r2SCAN with HSE06 band edges run on InAlAs₂(110) with a RuAl overlayer (remark: this method failed a lab check: a barrier's change between two contacts on one III–V crystal; this method failed a lab check: a barrier's change between two nitrides or other such compounds on Si or Ge) finished: electron Schottky barrier = 0.41 eV, hole Schottky barrier = 0.95 eV
r2SCAN+rVV10 run on Ti(0001) on BaF2(110) (fluorite structure) (remark: this method failed a lab check: a work of adhesion's change between two substrates) finished: ideal work of separation = 0.88 J m-2, work of adhesion (capped at twice the metal surface energy) = 0.88 J m-2, Young's contact angle = 129 °
r2SCAN+rVV10 run on Ni(111)/Ca-terminated CaTiO₃(010) (orthorhombic perovskite type) finished: interlayer distance at the interface = 2.18 Å
r2SCAN+rVV10 run on R3̄m Tl₂O(0001) with a F4̄3m BeSe(111)A overlayer finished: ideal work of separation = 0.44 J m-2, minimum distance across the interface d_min = 2.92 Å, interface dipole potential step ΔV = 0.59 eV
r2SCAN with hybrid band edges run on amorphous Ga0.9Hf0.1O1.55 on Ge7Sn (remark: a learned potential made the glass; this method failed its lab check) finished: CBO (Ga₀.₉Hf₀.₁O₁.₅₅ relative to Ge₇Sn) = 0.697 eV, VBO (barrier for holes) = 4.155 eV
r2SCAN+rVV10 run on HfS3 on WSSe finished: interlayer binding energy = 17.71 meV Å⁻², van der Waals gap = 3.499 Å, potential step due to the interface dipole = 0.014 eV
r2SCAN with HSE06 band edges run on 6H-SiC(0001̄) with a RhPb overlayer (remark: this method failed its lab check) finished: electron Schottky barrier = 0.91 eV, hole Schottky barrier = 2.00 eV
r2SCAN+rVV10 with HSE06 band edges run on Pca2₁ HfO₂(110) with a Cmcm SnSe(111) overlayer finished: VBO (SnSe − HfO₂) = 3.63 eV, CBO (SnSe − HfO₂) = -1.92 eV
r2SCAN+rVV10 with HSE06 band edges run on Ir(100)/monolayer MoSi₂N₄ contact (remark: this method failed a lab check: a barrier's change between two contacts, against spectra) finished: electron Schottky barrier = 1.265 eV, hole Schottky barrier = 1.112 eV
r2SCAN run on As incorporated on the N sublattice at the AlN-on-GaN(0001) interface, 2.85 × 10¹⁴ atoms per square centimeter finished: energy at the N site in bulk GaN relative to the main interface site = 0.00 eV, ΔE (replacing N in GaN atomic layer 6, with respect to the main interface site) = 0.00 eV, E(N site, 4th atomic layer of GaN) − E(main interface site) = 0.00 eV, energy at the N site in the second atomic layer of GaN relative to the main interface site = 0.01 eV, energy at the N site in bulk AlN relative to the main interface site = 1.58 eV
a dielectric-dependent hybrid + SOC run on β-(Al0.125Ga0.875)2O3–β-AlGaO3 heterointerface on a (2̄01) β-(Al0.125Ga0.875)2O3 substrate finished: CBO (β-AlGaO3 − β-(Al0.125Ga0.875)2O3) = 0.712 eV, theoretical band gap Eg of β-(Al0.125Ga0.875)2O3 = 5.306 eV, theoretical band gap Eg of β-AlGaO₃ = 6.143 eV
a dielectric-dependent hybrid + SOC run on Ba0.5Ca0.5Hf0.25Sn0.75O3/CaHfO3 on KTaO3(001) finished: VBO (Ba₀.₅Ca₀.₅Hf₀.₂₅Sn₀.₇₅O₃ − CaHfO₃) = -0.383 eV, theoretical band gap Eg of Ba₀.₅Ca₀.₅Hf₀.₂₅Sn₀.₇₅O₃ = 5.260 eV, theoretical band gap Eg of CaHfO₃ = 6.695 eV
r2SCAN+rVV10 with HSE06 band edges run on P3̄m1 Ag₂BaS₂(0001) with an I4̄2m Cu₂WS₄(001) overlayer finished: VBO (Cu₂WS₄ − Ag₂BaS₂) = -1.01 eV, CBO (Cu₂WS₄ − Ag₂BaS₂) = -0.70 eV
r2SCAN+rVV10 run on AgMg(110)/CaMoO₄(112) (scheelite type) finished: interlayer distance at the interface = 1.18 Å
r2SCAN+rVV10 with HSE06 band edges run on Pnma GeSe(001) with a P4̄m2 Si₃Ge(112) [diamond structure (110)] overlayer finished: VBO (Si₃Ge − GeSe) = 0.33 eV, CBO (Si₃Ge − GeSe) = -0.18 eV
r2SCAN+rVV10 run on Pm-3m FeCo(110) on R-3m KErS2(10-14) (remark: this method failed a lab check: work of separation) finished: ideal work of separation = 1.40 J m-2